DFT results

| Formula | Symmetry | Case | Theory | Remark | Result |
|---|---|---|---|---|---|
| free-standing (001) slab of polar orthorhombic (Pca21) HfO2 with 6 cation layers | - | polar c axis, 1 NH3 adsorbed on each surface per 26 Å² cell, surfaces labeled by the as-cut polarization | LDA on r2SCAN+rVV10 geometries | not checked against measurements; the film left that phase as it relaxed, and what it became depends on the search | surface excess energy per unit area relative to the parent crystal and gaseous NH3 at 0 K, averaged over both sides 0.769 J/m²; E − E_ref (ref.: bulk monoclinic P21/c with isolated NH3 at 0 K) 258.1 meV per cation |
| ruthenium interstitial in amorphous SiBCN with 8% hydrogen | - | charge: +1, configurational average over supercells | DD-PBE0 on r2SCAN geometries | not checked against measurements; the glass is a bond-switching model; the guest binds to a flaw of the glass in some cells; charge or spin leaves the guest in some cells; an electronic state is unsure | effective migration barrier over 10 Å, measured from the lowest site 3.30 eV |
| 2H-molybdenum disulfide | P6_3/mmc | Rh substituting for Mo (Rh_Mo) | DD-RSH-CAM | - | no-phonon line energy for electron trapping by the defect in charge state 0 0.78 eV; dFC (electron capture, initial charge state 0) 0.12 eV; mean phonon energy Eph for capture of an electron by the 0 charge state 23 meV; lower bound on the Huang–Rhys factor S for electron capture in charge state 0 5.4; classical CC-diagram barrier to nonradiative electron trapping by a defect of charge 0 0.86 eV; free-to-bound emission peak (radiative electron capture, initial q = 0) 0.65 eV |
| bare Mo(110) surface | - | ordered monolayer of the sulfonic acid C4H10O3S (R-SO3H → RSO3* + ½ H2, R = butyl) | r2SCAN+rVV10 on rev-vdW-DF2 geometries | not checked against measurements; a small difference, which magnifies errors | differential reaction energy per molecule from 3.58 to 4.09 molecules/nm² (negative = favorable) -3.3 eV; differential reaction energy per molecule from 4.09 to 4.77 molecules/nm² (negative = favorable) -3.1 eV |
| O2 interstitial in amorphous In-Ga oxide with a cation ratio of In:Ga = 3:1 | - | site: beside a void, form at q = 0: triplet O2, metal bonds: none on either O | DD-PBE0 | a learned potential made the glass; not checked against measurements, and a related check on crystals missed; one site in one model | E_CBM - E(0/2-) 0.60 eV; E_CBM - E(0/-) 0.47 eV; E_CBM - E(-/2-) 0.73 eV |
| (101)-oriented α-cristobalite SiO2 with 4.9 × 10¹⁴ surface Si-CH3 groups/cm² | - | surface Si atom (bonded to 3 O, and to N of the adsorbate; 2.1 Å below the adsorbate-free surface's top heavy atom) beside reacted Sn(NMe2)4 (split into C7H21N3Sn (with CH3 from the slab, with no bond to the surface) and C2H6N (on Si)), at a coverage of 0.61/nm² | r2SCAN+rVV10 | other products may be lower | shortest Si–O bond 1.61 angstrom; Si-O bond length (max) 1.63 angstrom; Si–N bond length to the adsorbate 1.70 angstrom |
| a-Al2O3 (7.2 OH/nm²) | - | SiH4 adsorbed, A = 1.11 nm², P = 10 Pa | transition-state theory on r2SCAN+rVV10 | not checked against measurements; includes a surface proton's move; one patch of a glass that a learned potential made; the slab has a lower form | log10 of the equilibrium fractional coverage by the intact molecule at 250 °C, ignoring reactions -6.9 |
| *SiHF2 → *SiF2 + *H on C54-TiSi2(111) (Si-terminated) | - | - | rev-vdW-DF2 | this method missed its lab check | forward barrier Ea,fwd, referenced to the adsorbed reactant 0.24 eV |
| H-covered AlN(000-1) | - | reaction H* + H* → H2(g) (recombinative desorption) at two neighbouring top atoms (N-H and N-H), H on three top atoms in four, 1.00 nm² cell | RPBE//r2SCAN+rVV10 | r2SCAN+rVV10 missed its lab check on barriers; a spin crossing wasn't calculated; its electronic state is in doubt; the path was followed in a higher electronic state | energy barrier 5.13 eV; Eb,rev referenced to the adsorbed products 0.58 eV |
| H-passivated Si(111) (one H per top-layer Si) after substitution of F for H at 0.9 nm⁻² | - | recoil ejection of F from the surface, F knocked outward at 0° to the surface normal, no atom higher, 1 F-Si bond to the substrate, 1.15 nm² supercell at 0 K | r2SCAN+rVV10 on r2SCAN geometries | the same calculation in r2SCAN missed its lab check on differences between elements' cohesive energies | unrelaxed removal energy of neutral F (all atoms fixed) 5.86 eV |
| CH2NH adsorbed on Si-terminated Mo3Si(110) | - | - | optB88-vdW//rev-vdW-DF2 | the same calculation in rev-vdW-DF2 missed its lab check on binding energies | Gibbs free energy change on adsorption (harmonic) at 200 °C and 10 Pa -0.29 eV; Gibbs free energy change on adsorption (harmonic) at 300 °C and 10 Pa -0.02 eV; Gibbs free energy change on adsorption (harmonic) at 400 °C and 10 Pa 0.25 eV |
| SiO2 film on the Si(001) substrate | - | O atom (bonded to 1 Si at 1.64 Å and 1 As at 1.80 Å with an angle of 134°; bonded to the added As; 1.9 Å into the amorphous SiO2 from the interface) at a Si dangling bond (backed by three O) with As in place of the Si (charge 0; 3.0 Å into the amorphous SiO2 from the interface) in a stack | HSE06 ΔSCF | atoms' shifts narrowly missed their lab check; one small model of the interface | O 1s chemical shift from the average binding energy in the bulk-like region of the amorphous SiO2 in the absence of the defect -1.14 eV |
| gaseous NiMe2 | - | name: dimethylnickel | B2GP-PLYP-D3(BJ)//ωB97X-D3(BJ) | a ground state's spin is unsure | singlet–triplet splitting ΔEST (singlet minus triplet, no ZPE) -0.52 eV |
| single adatom of Cu on Ru(0001) with one quarter of its top-layer sites taken by Ta | - | - | PBEsol | not checked against measurements; the added element's arrangement is assumed | Ea for hopping along the fast-diffusion direction 0.358 eV |
| parallel-stacked bilayer WS2 along the AbA BcB → AbA CaC sliding path | - | 1 GPa pressure applied perpendicular to the layers, first letter is the lowest site, anion sites in capitals | optB86b-vdW | not checked against measurements; sensitive to the choice of valence shells | line energy of a shear domain wall in the Frenkel-Kontorova model 1.146 eV/nm; tensile DW energy (FK model) 1.821 eV/nm; FK-model width of a tensile domain boundary 5.79 nm |
| beta-silicon nitride | - | Pt at an interstitial site (Pt_i), charge +1, spin 1/2, about Ci symmetry, nucleus: N with 3 Si at 1.77 Å and 1 Pt at 2.40 Å, 2.4 Å from the atom with the most spin, mean of 4 alike | HSE06 | - | a_iso(¹⁴N) 17.9 MHz; nitrogen-14 anisotropic hyperfine parameter (A∥ − a)/2 4.11 MHz; ¹⁴N quadrupole coupling constant e²qQ/h -0.93 MHz; EFG asymmetry (Vxx − Vyy)/Vzz 0.39; site spin magnetisation (Voronoi-cell integration) 0.075 electrons; atomic s spin population ρs (PAW sphere) 0.006 electrons |
| amorphous indium-zinc oxide (1:5 In:Zn) | - | Zn atom (neighbours O at 2.01, 2.02, 2.04, 2.10 and 2.21 Å; nearest metal Zn at 2.89 Å; 2.58 Å from the defect) at interstitial H (charge 0; as H on metal; nearest metals Zn at 1.7 Å, Zn at 2.2 Å, Zn at 2.6 Å, In at 2.6 Å and Zn at 2.6 Å) | HSE06 on r2SCAN geometries | a learned potential made the glass; this form is never the stable one in HSE06 | s contribution to the local spin moment in the PAW sphere -0.002 electrons; p contribution to the atom's net spin in its projector augmented-wave (PAW) sphere -0.002 electrons; atomic d spin population ρd within the PAW radius 0.000 electrons |
| amorphous InGaZnO4 (cooled at 270 K/ps) | - | O atom (bonded to 3 In; 3.57 Å from the defect) at interstitial H (charge +1; as a hydroxyl; nearest metals Zn at 2.6 Å, Ga at 2.7 Å, In at 2.7 Å, Zn at 2.7 Å and Zn at 2.8 Å) | HSE06 on r2SCAN geometries | such values missed their lab check; a learned potential made the glass | ¹⁷O NMR quadrupolar coupling parameter C_Q 4.20 MHz |
| wurtzite zinc oxide | P6_3mc | pair made of Cu substituting for Zn and a Zn-site vacancy (Cu_Zn–V_Zn), charge +1, spin 2, about C1 symmetry, nucleus: O with 3 Zn at 2.00 to 2.02 Å, 3.87 Å from the atom with the most spin | DD-PBE0 on HSE06 geometries | the ground state is unsure; sensitive to the k-mesh | ¹⁷O Fermi contact term -12.9 MHz; electron–nuclear dipolar coupling constant T for ¹⁷O (A∥ = A_iso + 2T) -31.0 MHz; CQ(¹⁷O) -12.9 MHz; site spin magnetisation (Voronoi-cell integration) 0.836 electrons |
| tantalum carbide (TaC) | Fm-3m | vacancies created by randomly removing C atoms, C-site fraction 24%, overall site fraction 12.0/100 | PBEsol | - | minimum C–C nearest-neighbor distance 3.03 angstrom; shortest C–Ta distance 2.11 angstrom; minimum Ta–Ta nearest-neighbor distance 2.99 angstrom |
| hydroxylated monoclinic ZrO2(-111), with 4.5 bridging OH per nm² | - | reaction Hf(NO3)4 → Hf(NO3)3* + NO3*, 1.33 nm² cell | rev-vdW-DF2//r2SCAN+rVV10 | not checked against measurements | reaction energy with the products still adsorbed and the surface annealed, referenced to the separated reactants -2.88 eV |
| (O_Se–V_Se) pair, both in one Se plane, in free-standing trigonal-prismatic (2H) monolayer MoSe2 | - | - | r2SCAN+rVV10 | - | most stable charge state for EF at midgap 0.00 e |
| gas-phase dissociative ionization e⁻ + SnMe(NMe2)3 → Sn(NMe2)3 + CH3⁺ + 2 e⁻ | - | - | B2GP-PLYP-D3(BJ)//ωB97X-D3(BJ) | not checked against measurements | reaction threshold energy from thermochemistry at 0 K 12.36 eV |
| initially bare Ni(111), after adsorbing 9.6 S per nm² | - | 0.62 nm² cell | r2SCAN+rVV10 | a rebuilt layer, which a real surface needn't reach; its electronic state is in doubt | mean Bader charge of added S bonded to 4 Ni -0.56 e; average S-Ni distance for added S with 4 bonded Ni neighbors 2.207 angstrom |